First-principles data

We ran HSE06 ΔSCF on r²SCAN geometries on an In atom (neighbours O at 2.07, 2.08, 2.16 and 2.27 Å; H at 1.89 Å; nearest metal Ga at 2.95 Å; 1.89 Å from the defect) at interstitial H (charge -1; as H on metal; nearest metals In at 1.9 Å, In at 2.0 Å, Ga at 2.6 Å, In at 2.9 Å and Ga at 3.4 Å) in amorphous InGaO_x (In/Ga = 1/1) (remark: not checked against measurements; a learned potential made the glass; usually not the lowest form at this charge; includes a lasting rearrangement of the glass; without the cell's charged background, about 0.2 eV higher per unit of positive charge) and found that its core-level In 3d binding-energy shift (relative to its element's mean in the defect-free film) is 0.19 eV.
We ran HSE06 ΔSCF on r²SCAN geometries on an In atom (neighbours O at 2.08, 2.08, 2.15 and 2.20 Å; H at 1.82 Å; nearest metal In at 3.17 Å; 1.82 Å from the defect) at interstitial H (charge -1; as H on metal; nearest metals In at 1.8 Å, Ga at 2.7 Å, Zn at 2.9 Å, Ga at 2.9 Å and In at 2.9 Å) in amorphous phase of InGaZnO4 (3 K/ps quench) (remark: not checked against measurements; a learned potential made the glass; usually not the lowest form at this charge; includes a lasting rearrangement of the glass; without the cell's charged background, about 0.2 eV higher per unit of positive charge) and found that its core-level In 3d binding-energy shift (relative to its element's mean in the defect-free film) is -0.29 eV.
When an In atom (neighbours O at 2.01, 2.11, 2.12, 2.20 and 2.25 Å; nearest metal In at 3.16 Å) in amorphous In-Ga-Zn oxide (In:Ga:Zn = 4:1:1) (defect-free, quenched sample 1) is calculated with r²SCAN ΔSCF (remark: not checked against measurements; a learned potential made the glass), the core-level In 3d binding-energy shift (relative to its element's mean in the defect-free film) is 0.14 eV.
We ran HSE06 ΔSCF on r²SCAN geometries on an In atom (with a share of the trapped electrons; neighbours O at 2.14, 2.16 and 2.22 Å; nearest metal In at 2.72 Å; 3.39 Å from the defect) at interstitial H (charge -1; as a hydroxyl; nearest metals Zn at 2.5 Å, Zn at 2.6 Å, Ga at 2.7 Å, In at 2.8 Å and Ga at 3.0 Å) in amorphous indium gallium zinc oxide with an atomic ratio of In:Ga:Zn = 2:1:1 (remark: not checked against measurements; a learned potential made the glass; the structure isn't a minimum in HSE06; metals trap two of the electrons, and in HSE06 such forms are almost never as stable as charge +1; includes a lasting rearrangement of the glass; without the cell's charged background, about 0.2 eV higher per unit of positive charge) and found that its core-level In 3d binding-energy shift (relative to its element's mean in the defect-free film) is 0.03 eV.
We ran PBEsol ΔSCF on r²SCAN geometries on a nitrogen-for-oxygen substitution complexed with interstitial hydrogen (N(O)–H(i)) in bixbyite indium(III) oxide (charge 0, atom: In with 5 O at 2.14 to 2.28 Å and 1 N at 2.20 Å, 2.2 Å from the defect) (remark: such values missed their lab check, which had only other elements) and found that its core-level In 3d binding-energy shift (relative to the same site in the perfect crystal) is -0.17 eV and its core-level In 3d binding-energy shift (relative to the mean over In's sites in the perfect crystal) is -0.16 eV.
When an In atom (with a share of the trapped electrons; neighbours O at 2.15, 2.16 and 2.24 Å; nearest metal In at 2.87 Å; 3.95 Å from the defect) at interstitial H (charge -1; as a hydroxyl; nearest metals Zn at 2.5 Å, Zn at 2.6 Å, Ga at 2.9 Å, In at 3.4 Å and Ga at 3.5 Å) in amorphous indium gallium zinc oxide with an atomic ratio of In:Ga:Zn = 1:1:2 is calculated with HSE06 ΔSCF on r²SCAN geometries (remark: not checked against measurements; a learned potential made the glass; metals trap two of the electrons, and in HSE06 such forms are almost never as stable as charge +1; without the cell's charged background, about 0.2 eV higher per unit of positive charge), the core-level In 3d binding-energy shift (relative to its element's mean in the defect-free film) is -0.34 eV.
We ran r²SCAN ΔSCF on an In atom (with a share of the trapped electrons; neighbours O at 2.12, 2.18, 2.38 and 2.42 Å; nearest metal Ga at 2.64 Å; 2.2 Å from the defect) at an O vacancy holding one H (charge -1; as H on metal; the missing O was bonded to 1 In and 3 Ga; nearest metals Ga at 1.8 Å, Ga at 2.2 Å, In at 2.2 Å, Ga at 2.4 Å and Ga at 3.0 Å) in amorphous In-Ga-Zn oxide (In:Ga:Zn = 1:3:2) (remark: not checked against measurements; a learned potential made the glass; metals trap two of the electrons, and in HSE06 such forms are almost never as stable as charge +1; includes a lasting rearrangement of the glass; without the cell's charged background, about 0.2 eV higher per unit of positive charge) and found that its core-level In 3d binding-energy shift (relative to its element's mean in the defect-free film) is -0.32 eV.
When an In atom (neighbours O at 2.08, 2.10, 2.13, 2.14 and 2.42 Å; nearest metal In at 3.16 Å; 3.72 Å from the defect) at interstitial H (charge +1; as a hydroxyl; nearest metals In at 2.6 Å, In at 2.6 Å, In at 3.0 Å, In at 3.1 Å and In at 3.2 Å) in amorphous In-Ga-Zn oxide (In:Ga:Zn = 10:1:1) is calculated with HSE06 ΔSCF on r²SCAN geometries (remark: not checked against measurements; a learned potential made the glass; includes a lasting rearrangement of the glass; without the cell's charged background, about 0.2 eV higher per unit of positive charge), the core-level In 3d binding-energy shift (relative to its element's mean in the defect-free film) is 0.62 eV.
We ran LAK ΔSCF on r²SCAN geometries on an In atom (with a share of the trapped electrons; neighbours O at 2.19, 2.25, 2.27, 2.31 and 2.34 Å; nearest metal In at 2.97 Å; 4.12 Å from the defect) at interstitial H (charge -1; as a hydroxyl; nearest metals In at 2.4 Å, In at 2.6 Å, In at 2.7 Å, In at 2.8 Å and Ga at 3.1 Å) in amorphous InGaO_x (In/Ga = 2/1) (remark: not checked against measurements; a learned potential made the glass; metals trap two of the electrons, and in HSE06 such forms are almost never as stable as charge +1; without the cell's charged background, about 0.2 eV higher per unit of positive charge) and found that its core-level In 3d binding-energy shift (relative to its element's mean in the defect-free film) is -0.19 eV.
When an In atom (with a share of the trapped electrons; neighbours O at 2.04, 2.18 and 2.31 Å; nearest metal In at 2.71 Å; 3.06 Å from the defect) at interstitial H (charge -1; as a hydroxyl; nearest metals Zn at 2.2 Å, In at 2.6 Å, Zn at 2.9 Å, In at 3.1 Å and In at 3.1 Å) in amorphous InZnO_x (In/Zn = 2/1) is calculated with LAK ΔSCF on r²SCAN geometries (remark: not checked against measurements; a learned potential made the glass; the structure isn't a minimum in HSE06; it may ionize in a larger cell; metals trap two of the electrons, and in HSE06 such forms are almost never as stable as charge +1; includes a lasting rearrangement of the glass; without the cell's charged background, about 0.2 eV higher per unit of positive charge), the core-level In 3d binding-energy shift (relative to its element's mean in the defect-free film) is -0.15 eV.
When the metal atom (of those within 4 Å) whose 1s level changes most at an O vacancy (charge +2) in amorphous In-Ga-Zn oxide (In:Ga:Zn = 3:1:2) is calculated with r²SCAN ΔSCF (remark: not checked against measurements; a learned potential made the glass; without the cell's charged background, about 0.2 eV higher per unit of positive charge; some sites include a lasting rearrangement of the glass), the core-level In 3d binding-energy shift (relative to its element's mean in the defect-free film, mean over 12 sites where that is In) is 0.49 eV, the core-level In 3d binding-energy shift (relative to its element's mean in the defect-free film, lowest of 12 sites where that is In) is -0.03 eV, the core-level In 3d binding-energy shift (relative to its element's mean in the defect-free film, highest of 12 sites where that is In) is 0.84 eV, the core-level In 3d binding-energy shift (relative to its element's mean in the defect-free film, mean over the 4 sites where it's bonded to 4 O) is 0.65 eV, the core-level In 3d binding-energy shift (relative to its element's mean in the defect-free film, mean over the 8 sites where it's bonded to 5 O) is 0.40 eV and the core-level Zn 2p binding-energy shift (relative to its element's mean in the defect-free film, mean over 9 sites where that is Zn) is 0.60 eV.
We ran r²SCAN ΔSCF on an In atom (neighbours O at 2.10, 2.18, 2.18, 2.19, 2.27 and 2.42 Å; nearest metal In at 3.23 Å; 3.53 Å from the defect) at an O vacancy (charge +2; the missing O was bonded to 3 In and 1 Zn; nearest metals In at 2.1 Å, Zn at 2.5 Å, In at 2.6 Å, In at 2.6 Å and In at 3.5 Å) in amorphous InZnO_x (In/Zn = 1/1) (remark: not checked against measurements; a learned potential made the glass; includes a lasting rearrangement of the glass; without the cell's charged background, about 0.2 eV higher per unit of positive charge) and found that its core-level In 3d binding-energy shift (relative to its element's mean in the defect-free film) is -0.28 eV.
When an In atom (with a share of the trapped electrons; neighbours O at 2.15, 2.15, 2.17 and 2.20 Å; nearest metal Zn at 2.73 Å; 1.88 Å from the defect) at an O vacancy (charge 0; the missing O was bonded to 1 In, 1 Ga and 2 Zn; nearest metals Zn at 1.5 Å, Ga at 1.7 Å, In at 1.9 Å, Zn at 2.6 Å and Zn at 3.6 Å) in amorphous indium gallium zinc oxide with an atomic ratio of In:Ga:Zn = 2:1:2 is calculated with LAK ΔSCF on r²SCAN geometries (remark: not checked against measurements; a learned potential made the glass), the core-level In 3d binding-energy shift (relative to its element's mean in the defect-free film) is -0.19 eV.
We ran r²SCAN ΔSCF on an In atom (neighbours O at 2.01, 2.06, 2.11 and 2.15 Å; nearest metal Ga at 3.27 Å; 3.5 Å from the defect) at interstitial H (charge +1; as a hydroxyl; nearest metals Ga at 2.4 Å, Ga at 2.7 Å, In at 2.8 Å, Ga at 3.1 Å and Ga at 3.4 Å) in amorphous In-Ga-Zn oxide (In:Ga:Zn = 3:2:1) (remark: not checked against measurements; a learned potential made the glass; without the cell's charged background, about 0.2 eV higher per unit of positive charge) and found that its core-level In 3d binding-energy shift (relative to its element's mean in the defect-free film) is 0.67 eV.
We ran HSE06 ΔSCF on r²SCAN geometries on an arsenic-site vacancy (V(As)) in CuAu-I ordered In0.5Ga0.5As (In and Ga in alternate (001) planes (the real alloy is mostly random), charge +1, atom: In with 3 As at 2.68 to 2.75 Å and 1 In at 3.04 Å, 2.1 Å from the defect) (remark: such values missed their lab check, which had only other elements; one k-point can split like atoms by about 0.3 eV) and found that its core-level In 3d binding-energy shift (relative to the perfect crystal) is 0.17 eV.
When an In atom (with a share of the trapped electrons; neighbours O at 2.11, 2.23, 2.27 and 2.43 Å; nearest metal In at 2.82 Å; 4.17 Å from the defect) at interstitial H (charge -1; as a hydroxyl; nearest metals In at 2.4 Å, In at 2.6 Å, In at 2.6 Å, Ga at 2.7 Å and In at 3.0 Å) in amorphous indium gallium zinc oxide with an atomic ratio of In:Ga:Zn = 5:1:3 is calculated with HSE06 ΔSCF on r²SCAN geometries (remark: not checked against measurements; a learned potential made the glass; the structure isn't a minimum in HSE06; it may ionize in a larger cell; metals trap two of the electrons, and in HSE06 such forms are almost never as stable as charge +1; without the cell's charged background, about 0.2 eV higher per unit of positive charge), the core-level In 3d binding-energy shift (relative to its element's mean in the defect-free film) is -0.48 eV.
When interstitial H in zinc-blende InP (space group F-43m) (charge +1, atom: In with 1 H at 2.14 Å and 3 P at 2.50 Å, 2.1 Å from the defect) is calculated with PBEsol ΔSCF on r²SCAN geometries (remark: such values missed their lab check, which had only other elements; one k-point can split like atoms by about 0.3 eV), the core-level In 3d binding-energy shift (relative to the perfect crystal) is 0.78 eV.
When an In atom (neighbours O at 2.11, 2.14, 2.18, 2.22, 2.23 and 2.30 Å; nearest metal Zn at 3.13 Å; 2.89 Å from the defect) at interstitial H (charge +1; as a hydroxyl; nearest metals Ga at 2.3 Å, Zn at 2.5 Å, In at 2.6 Å, In at 2.9 Å and Ga at 2.9 Å) in amorphous indium gallium zinc oxide with an atomic ratio of In:Ga:Zn = 1:3:6 is calculated with LAK ΔSCF on r²SCAN geometries (remark: not checked against measurements; a learned potential made the glass; without the cell's charged background, about 0.2 eV higher per unit of positive charge), the core-level In 3d binding-energy shift (relative to its element's mean in the defect-free film) is 0.14 eV.
We ran r²SCAN ΔSCF on an In atom (with a share of the trapped electrons; neighbours O at 2.09, 2.11, 2.16 and 2.30 Å; nearest metal In at 2.80 Å; 2.07 Å from the defect) at an O vacancy holding one H (charge -1; as H on metal; the missing O was bonded to 2 In and 1 Zn; nearest metals In at 1.7 Å, In at 2.1 Å, Zn at 2.1 Å, In at 3.4 Å and In at 3.5 Å) in amorphous indium gallium zinc oxide with an atomic ratio of In:Ga:Zn = 4:2:3 (remark: not checked against measurements; a learned potential made the glass; metals trap two of the electrons, and in HSE06 such forms are almost never as stable as charge +1; without the cell's charged background, about 0.2 eV higher per unit of positive charge) and found that its core-level In 3d binding-energy shift (relative to its element's mean in the defect-free film) is -0.33 eV.
We ran r²SCAN ΔSCF on a metal with a share of the trapped electrons at an O vacancy holding one H (charge -1; with two electrons trapped on metals) in amorphous InZnO_x (In/Zn = 1/3) (remark: not checked against measurements; a learned potential made the glass; without the cell's charged background, about 0.2 eV higher per unit of positive charge; most sites may ionize in a larger cell; some sites include a lasting rearrangement of the glass; most sites are probably less stable than at charge +1) and found that its core-level In 3d binding-energy shift (relative to its element's mean in the defect-free film, mean over 5 sites where that is In) is -0.39 eV, its core-level In 3d binding-energy shift (relative to its element's mean in the defect-free film, lowest of 5 sites where that is In) is -0.68 eV, its core-level In 3d binding-energy shift (relative to its element's mean in the defect-free film, highest of 5 sites where that is In) is -0.10 eV, its core-level Zn 2p binding-energy shift (relative to its element's mean in the defect-free film, mean over 10 sites where that is Zn) is 0.10 eV, its core-level Zn 2p binding-energy shift (relative to its element's mean in the defect-free film, lowest of 10 sites where that is Zn) is -0.31 eV and its core-level Zn 2p binding-energy shift (relative to its element's mean in the defect-free film, highest of 10 sites where that is Zn) is 0.51 eV.
When the metal atom (of those within 4 Å) whose 1s level changes most at interstitial H (charge +1) in amorphous In-Ga-Zn oxide (In:Ga:Zn = 2:1:3) is calculated with r²SCAN ΔSCF (remark: not checked against measurements; a learned potential made the glass; without the cell's charged background, about 0.2 eV higher per unit of positive charge), the core-level In 3d binding-energy shift (relative to its element's mean in the defect-free film, mean over 4 sites where that is In) is 0.11 eV, the core-level In 3d binding-energy shift (relative to its element's mean in the defect-free film, lowest of 4 sites where that is In) is -0.49 eV and the core-level In 3d binding-energy shift (relative to its element's mean in the defect-free film, highest of 4 sites where that is In) is 0.55 eV.